Calculated properties

Crystal & Space group & System & Method & Result \\
\hline
InAl$_2$C & No. 194 & - & SOGGA & density of states N(E) averaged over approximately E$_F$ ± 0.4 eV 0.176 states/eV per atom \\
LaRuCo2 & R3m & Ba substituting for La, 1 in 8 & r2SCAN & density of states N(E) averaged over approximately E$_F$ ± 0.4 eV 0.795 states/eV per atom; DOS spin polarization near E$_F$ -28.70 %; total magnetization of the cell 23.79 μB; highest spin moment of any atom 1.516 μB \\
HfWSi & Pnma & Li substituting for W, 1 in 8 & PBEsol & density of states N(E) averaged over approximately E$_F$ ± 0.4 eV 0.368 states/eV per atom \\
Pd$_{12}$CuSn$_3$ & No. 123 & neutral copper antisite on the tin site (site 2 of 2), 32-atom host supercell & PBEsol & density of states N(E) averaged over approximately E$_F$ ± 0.4 eV 0.750 states/eV per atom \\